DFT results

Task: estimate the r2SCAN result for the Cd2SeTe (110)–PdGe interface.
Answer: interface energy 0.616 J/m²

Task: estimate the r2SCAN result for the CdS (0001)–Ag interface.
Answer: interface energy 0.657 J/m²

Q: What does r2SCAN give for Ga on ZnTe(110)?
A: The interface energy is 0.658 J/m².

Task: estimate the r2SCAN result for the InAlP2 (110)–Y3Si5 interface.
Answer: interface energy -0.104 J/m²

Q: What does r2SCAN give for Al on SiGe(110)?
A: The interface energy is 0.972 J/m².

Task: estimate the r2SCAN result for the BAs (001)–ZrSi2 interface.
Answer: interface energy 0.739 J/m²

Q: What does r2SCAN give for Gd5Si3 on Si(001)?
A: The interface energy is 0.408 J/m².

Task: estimate the r2SCAN result for the Ge (001)–Ca interface.
Answer: interface energy -2.13 J/m²

Q: What does r2SCAN give for the AlSb (110)–CoSi2 interface?
A: The interface energy is 1.33 J/m².

Q: What does r2SCAN give for the InP (110)–Er3Si5 interface?
A: The interface energy is 0.0736 J/m².

Task: estimate the r2SCAN result for the ZnSe (001)–GdSi interface.
Answer: interface energy -1.16 J/m²

Q: What does r2SCAN give for the AlP (001)–CaSi interface?
A: The interface energy is 0.0685 J/m².